Calculated properties

Crystal & Symmetry & Case & lab value & Method & Result \\
\hline
1T-HfSe2 & P-3m1 & +1% [0001] uniaxial strain & - & rev-vdW-DF2 & E_strained − E_unstrained 0.222 meV atom⁻¹; axial stress under uniaxial loading (tensile positive) 0.360 GPa \\
CdKP & P-6m2 & - & - & GGA-PBEsol & calculated E_gap 0.18 eV \\
γ-P3N5 & - & -3% [100] uniaxial strain & P3N5 (amorphous): optical gap = 5.1 eV (film, approximate value) & HSE & calculated E_gap 4.20 eV \\
Sc2SeS2 & Pm & - & - & r²SCAN & static k value 16.5 \\